DFT results

Compound; Space group; System; Method; Result
Ba2RhSn6; No. 164; Sn-119 Mossbauer data; r²SCAN; "isomer shift against CaSnO3 or SnO2 (Sn) 2.29 mm/s; quadrupole splitting (Sn) 1.11 mm/s; field gradient Vzz (Sn) -13.4 ×10²¹ V/m²; field gradient's asymmetry (Sn) 0.07"
RbAgSnBr4; No. 11; Sn-119 Mossbauer data; r2SCAN+rVV10; "isomer shift against CaSnO3 or SnO2 (Sn) 3.95 mm/s; quadrupole splitting (Sn) 0.82 mm/s; field gradient Vzz (Sn) -9.82 ×10²¹ V/m²; field gradient's asymmetry (Sn) 0.20"
CaSnV2O8; No. 12; Sn-119 Mossbauer data; r²SCAN; "isomer shift against CaSnO3 or SnO2 (Sn) 0.00 mm/s; quadrupole splitting (Sn) -0.18 mm/s; field gradient Vzz (Sn) 2.14 ×10²¹ V/m²; field gradient's asymmetry (Sn) 0.39"
La2SnO5; Pbam; 119Sn Mössbauer spectrum; r²SCAN; "isomer shift against CaSnO3 or SnO2 (Sn) 0.31 mm/s; quadrupole splitting (Sn) -0.95 mm/s; field gradient Vzz (Sn) 11.4 ×10²¹ V/m²; field gradient's asymmetry (Sn) 0.28"
LuRhSn; No. 189; Sn-119 Mossbauer data; r²SCAN; "isomer shift against CaSnO3 or SnO2 (Sn) 1.65 mm/s; quadrupole splitting (Sn) -0.93 mm/s; field gradient Vzz (Sn) 9.83 ×10²¹ V/m²; field gradient's asymmetry (Sn) 0.97"
Co3SnN; No. 227; Sn-119 Mossbauer data; r²SCAN; "isomer shift against CaSnO3 or SnO2 (Sn) 1.89 mm/s; quadrupole splitting (Sn) -3.16 mm/s; field gradient Vzz (Sn) 38.1 ×10²¹ V/m²; field gradient's asymmetry (Sn) 0.04"
Mg3IrPd2Sn3; No. 189; Sn-119 Mossbauer data; r²SCAN; "isomer shift against CaSnO3 or SnO2 (Sn) 1.99 mm/s; quadrupole splitting (Sn) 1.20 mm/s; field gradient Vzz (Sn) -12.7 ×10²¹ V/m²; field gradient's asymmetry (Sn) 0.93"
V3SnC; Cmcm; 119Sn Mössbauer spectrum; r²SCAN; "isomer shift against CaSnO3 or SnO2 (Sn) 1.70 mm/s; quadrupole splitting (Sn) -1.53 mm/s; field gradient Vzz (Sn) 18.1 ×10²¹ V/m²; field gradient's asymmetry (Sn) 0.33"
Pt6Cu5Sn; No. 65; Sn-119 Mossbauer data; r²SCAN; "isomer shift against CaSnO3 or SnO2 (Sn) 1.22 mm/s; quadrupole splitting (Sn) 0.55 mm/s; field gradient Vzz (Sn) -6.63 ×10²¹ V/m²; field gradient's asymmetry (Sn) 0.07"
ordered Ta0.5Nb0.5Sn2; No. 140; Sn-119 Mossbauer data; r²SCAN; "isomer shift against CaSnO3 or SnO2 (Sn) 2.00 mm/s; quadrupole splitting (Sn) 1.67 mm/s; field gradient Vzz (Sn) -20.0 ×10²¹ V/m²; field gradient's asymmetry (Sn) 0.20"
DyPd2Sn; No. 225; Sn-119 Mossbauer data; r²SCAN; "isomer shift against CaSnO3 or SnO2 (Sn) 1.56 mm/s; quadrupole splitting (Sn) 0.00 mm/s"
Y2Ga2Sn; No. 127; Sn-119 Mossbauer data; r²SCAN; "isomer shift against CaSnO3 or SnO2 (Sn) 1.78 mm/s; quadrupole splitting (Sn) 1.05 mm/s; field gradient Vzz (Sn) -12.6 ×10²¹ V/m²; field gradient's asymmetry (Sn) 0.00"
Ca4SnSb; No. 123; Sn-119 Mossbauer data; r²SCAN; "isomer shift against CaSnO3 or SnO2 (Sn) 1.74 mm/s; quadrupole splitting (Sn) -0.14 mm/s; field gradient Vzz (Sn) 1.72 ×10²¹ V/m²; field gradient's asymmetry (Sn) 0.00"
Mg5Pt4Sn; No. 123; Sn-119 Mossbauer data; r²SCAN; "isomer shift against CaSnO3 or SnO2 (Sn) 2.31 mm/s; quadrupole splitting (Sn) 0.59 mm/s; field gradient Vzz (Sn) -7.13 ×10²¹ V/m²; field gradient's asymmetry (Sn) 0.00"
Ni14IrSn; No. 38; Sn-119 Mossbauer data; r²SCAN; "isomer shift against CaSnO3 or SnO2 (Sn) 1.30 mm/s; quadrupole splitting (Sn) 0.88 mm/s; field gradient Vzz (Sn) -10.2 ×10²¹ V/m²; field gradient's asymmetry (Sn) 0.50"
Sn2Sb2Te5; No. 164; Sn-119 Mossbauer data; r2SCAN+rVV10; "isomer shift against CaSnO3 or SnO2 (Sn) 3.03 mm/s; quadrupole splitting (Sn) 0.39 mm/s; field gradient Vzz (Sn) -4.66 ×10²¹ V/m²; field gradient's asymmetry (Sn) 0.00"
BaSn2; No. 164; Sn-119 Mossbauer data; r²SCAN; "isomer shift against CaSnO3 or SnO2 (Sn) 2.17 mm/s; quadrupole splitting (Sn) 0.73 mm/s; field gradient Vzz (Sn) -8.79 ×10²¹ V/m²; field gradient's asymmetry (Sn) 0.00"
AlSnF5; No. 71; Sn-119 Mossbauer data; r²SCAN; "isomer shift against CaSnO3 or SnO2 (Sn) 4.70 mm/s; quadrupole splitting (Sn) 0.46 mm/s; field gradient Vzz (Sn) -5.11 ×10²¹ V/m²; field gradient's asymmetry (Sn) 0.71"
FrAuSn2; Cmcm; 119Sn Mössbauer spectrum; r²SCAN; "isomer shift against CaSnO3 or SnO2 (Sn) 2.38 mm/s; quadrupole splitting (Sn) 0.46 mm/s; field gradient Vzz (Sn) -5.53 ×10²¹ V/m²; field gradient's asymmetry (Sn) 0.03"
Nb3Mo3SnSi; No. 146; Sn-119 Mossbauer data; r²SCAN; "isomer shift against CaSnO3 or SnO2 (Sn) 1.37 mm/s; quadrupole splitting (Sn) -0.01 mm/s; field gradient Vzz (Sn) 0.136 ×10²¹ V/m²; field gradient's asymmetry (Sn) 0.00"
Mn4InSnC2; No. 187; Sn-119 Mossbauer data; r²SCAN; "isomer shift against CaSnO3 or SnO2 (Sn) 2.24 mm/s; quadrupole splitting (Sn) 1.31 mm/s; field gradient Vzz (Sn) -15.9 ×10²¹ V/m²; field gradient's asymmetry (Sn) 0.00"
Zr3Rh4Sn; Pm; 119Sn Mössbauer spectrum; r²SCAN; "isomer shift against CaSnO3 or SnO2 (Sn) 1.38 mm/s; quadrupole splitting (Sn) 0.20 mm/s; field gradient Vzz (Sn) -2.37 ×10²¹ V/m²; field gradient's asymmetry (Sn) 0.44"
Sc3Pd4Sn; P4/mmm; 119Sn Mössbauer spectrum; r²SCAN; "isomer shift against CaSnO3 or SnO2 (Sn) 1.54 mm/s; quadrupole splitting (Sn) -0.32 mm/s; field gradient Vzz (Sn) 3.82 ×10²¹ V/m²; field gradient's asymmetry (Sn) 0.00"
Ag3SnTe3; No. 148; Sn-119 Mossbauer data; r2SCAN+rVV10; "isomer shift against CaSnO3 or SnO2 (Sn) 2.97 mm/s; quadrupole splitting (Sn) -0.17 mm/s; field gradient Vzz (Sn) 2.03 ×10²¹ V/m²; field gradient's asymmetry (Sn) 0.00"